Cr1 Te6 V3 (space group R-3, rhombohedral); PET-OMat-S (machine-learned potential) (remark: doubtful: the cell and its end members may not have kept one structure); mixing energy relative to V2Te3 and Cr2Te3 in the R-3 structure: -15.55 meV per atom